With DFT-PBEsol, we obtain for C substituting for N (site 2 of 2) in Hf4CrN3 [P63/mmc] (16.7% C) a DOS within ~0.4 eV of E<sub>F</sub> of 0.439 states/eV per atom, a spin polarization near the Fermi level of 7.14 % and a largest single-site spin moment (m<sub>max</sub>) of 2.239 μB.

Calculations on purple gold (Al<sub>2</sub>Au) with r2SCAN+SOC yield a DOS within ~0.4 eV of E<sub>F</sub> of 0.279 states/eV per atom.

With DFT (LDA), we obtain for tetragonal Hf<sub>2</sub>As [P4/nmm, No. 129] (remark: doubtful) a DOS within ~0.4 eV of E<sub>F</sub> of 0.531 states/eV per atom.

With r2SCAN-L, we obtain for monoclinic Sc<sub>6</sub>As<sub>5</sub>Se [C2/m, No. 12] a DOS within ~0.4 eV of E<sub>F</sub> of 0.218 states/eV per atom.

With BLYP, we obtain for AlV<sub>2</sub>C MAX phase a DOS within ~0.4 eV of E<sub>F</sub> of 0.560 states/eV per atom.

With DFT (r2SCAN), we obtain for a neutral native La interstitial (La<sub>i</sub>) in tetragonal Ga<sub>7</sub>AuLa<sub>2</sub> [P-4m2, No. 115] (calculated in a cell of 30 atoms) a DOS within ~0.4 eV of E<sub>F</sub> of 0.338 states/eV per atom.

With optB86b-vdW, we obtain for monoclinic Nb<sub>8</sub>Ta<sub>3</sub> [C2/m, No. 12] a DOS within ~0.4 eV of E<sub>F</sub> of 1.420 states/eV per atom.

Calculations on a Cl-for-Se substitution (Cl<sub>Se</sub>) (site 1 of 3) in monoclinic Ta<sub>5</sub>Se<sub>8</sub> [C2/m, No. 12] (on 1 of 16 sublattice sites) with hybrid DFT (HSE06) yield a DOS within ~0.4 eV of E<sub>F</sub> of 0.351 states/eV per atom.

Calculations on Lu substituting for Y (15-fold site) in Y5AgZn2 [Fmmm] (1 in 20) with hybrid DFT (HSE06) yield a DOS within ~0.4 eV of E<sub>F</sub> of 0.820 states/eV per atom.

With DFT (r2SCAN), we obtain for a Zn-for-Ag substitution (Zn<sub>Ag</sub>) in orthorhombic AgPt<sub>3</sub>La<sub>4</sub> [Pmm2, No. 25] (on 1 of 4 sublattice sites) a DOS within ~0.4 eV of E<sub>F</sub> of 0.773 states/eV per atom.

With DFT (r2SCAN), we obtain for an As-for-Si substitution (As<sub>Si</sub>) (8-fold site) in hexagonal Rh<sub>6</sub>LaSi<sub>4</sub> [P-6m2, No. 187] (on 1 of 12 sublattice sites) a DOS within ~0.4 eV of E<sub>F</sub> of 0.351 states/eV per atom.

Calculations on Sr2Cu2SiGe3 [Pm] with GAM yield a DOS within ~0.4 eV of E<sub>F</sub> of 0.350 states/eV per atom.

Calculations on tetragonal Ga<sub>3</sub>Al<sub>3</sub>AuLa [P4mm, No. 99] with DFT (LDA) yield a DOS within ~0.4 eV of E<sub>F</sub> of 0.271 states/eV per atom.

Calculations on a Sc-for-Hf substitution (Sc<sub>Hf</sub>) in tetragonal AlGa<sub>2</sub>Hf<sub>2</sub> [P4/mbm, No. 127] (on 1 of 16 sublattice sites) with DFT-PBEsol yield a DOS within ~0.4 eV of E<sub>F</sub> of 0.420 states/eV per atom.

Calculations on Ba2Ag4SnGe3 [P-4m2] with DFT-PBEsol yield a DOS within ~0.4 eV of E<sub>F</sub> of 0.474 states/eV per atom.

Calculations on tetragonal Fe<sub>2</sub>ErSi<sub>2</sub> [I4/mmm, No. 139] with r2SCAN+SOC yield a DOS within ~0.4 eV of E<sub>F</sub> of 1.040 states/eV per atom, a largest single-site spin moment (m<sub>max</sub>) of 2.838 μB and a magnitude of the largest atomic orbital magnetic moment of 1.034 μB.

Calculations on CrIr3 [Pmmn] with HSE03 yield a DOS within ~0.4 eV of E<sub>F</sub> of 0.729 states/eV per atom.

Calculations on hexagonal Pd<sub>2</sub>YSb [P6<sub>3</sub>/mmc, No. 194] with DFT-PBEsol yield a DOS within ~0.4 eV of E<sub>F</sub> of 0.557 states/eV per atom.

Calculations on A15 Nb3Sn [Pm-3n] with BEEF-vdW yield a DOS within ~0.4 eV of E<sub>F</sub> of 1.192 states/eV per atom.

Calculations on a Zn-for-In substitution (Zn<sub>In</sub>) (site 2 of 3) in orthorhombic In<sub>5</sub>Pt [Fmmm, No. 69] (on 1 of 20 sublattice sites) with HISS yield a DOS within ~0.4 eV of E<sub>F</sub> of 0.212 states/eV per atom.

Calculations on hexagonal In<sub>2</sub>NiIrMg<sub>4</sub> [P-6m2, No. 187] with vdW-DF3-opt2 yield a DOS within ~0.4 eV of E<sub>F</sub> of 0.492 states/eV per atom.

Calculations on a neutral Ir monovacancy (V<sub>Ir</sub>) in tetragonal InIr<sub>2</sub>Sc [P4/mmm, No. 123] (calculated in a cell of 32 atoms) with HISS yield a DOS within ~0.4 eV of E<sub>F</sub> of 0.205 states/eV per atom.

Calculations on a neutral O interstitial in MgLa2Pd2 [P4/mbm] (30-atom cell) with DFT-PBEsol yield a DOS within ~0.4 eV of E<sub>F</sub> of 0.660 states/eV per atom.

Calculations on filled skutterudite SnCo<sub>4</sub>Sb<sub>12</sub> with hybrid DFT (HSE06) yield a DOS within ~0.4 eV of E<sub>F</sub> of 0.240 states/eV per atom.

Calculations on MoS8TiW2 [Pmm2] with GFN1-xTB (tight binding) (remark: doubtful: it relaxed to a cell whose proportions differ from the given one's by over 8%) yield a DOS within ~0.4 eV of E<sub>F</sub> of 0.365 states/eV per atom.

Calculations on a neutral Si monovacancy (V<sub>Si</sub>) in orthorhombic Ta<sub>3</sub>HfSi<sub>2</sub> [Fmm2, No. 42] (calculated in a cell of 36 atoms) with hybrid DFT (HSE06) yield a DOS within ~0.4 eV of E<sub>F</sub> of 0.487 states/eV per atom.

With DFT (r2SCAN), we obtain for cubic Sn<sub>7</sub>ZnIr<sub>4</sub> [Fd-3m, No. 227] (pair in the far arrangement) (remark: doubtful) a DOS within ~0.4 eV of E<sub>F</sub> of 0.500 states/eV per atom and a pair binding energy (negative = bound) of 0.003 eV.

With AM05, we obtain for modified-fluorite RuO<sub>2</sub> a DOS within ~0.4 eV of E<sub>F</sub> of 0.559 states/eV per atom.

With DFT-PBEsol, we obtain for Zr substituting for Pd in PdTe2 [P-3m1] (1 in 9) a DOS within ~0.4 eV of E<sub>F</sub> of 0.475 states/eV per atom.

Calculations on a S-for-Se substitution (S<sub>Se</sub>) (site 3 of 3) in monoclinic Sc<sub>6</sub>BSe<sub>5</sub> [C2/m, No. 12] (on 1 of 15 sublattice sites) with hybrid DFT (HSE06) yield a DOS within ~0.4 eV of E<sub>F</sub> of 0.357 states/eV per atom.

Calculations on a neutral native Te interstitial (Te<sub>i</sub>) in rhombohedral Pt<sub>2</sub>Te<sub>3</sub> [R-3c, No. 167] (calculated in a cell of 30 atoms) with BEEF-vdW yield a DOS within ~0.4 eV of E<sub>F</sub> of 0.520 states/eV per atom.

Calculations on hexagonal AlZn<sub>3</sub>Ag<sub>3</sub> [P6<sub>3</sub>/m, No. 176] with r2SCAN+SOC yield a DOS within ~0.4 eV of E<sub>F</sub> of 0.226 states/eV per atom.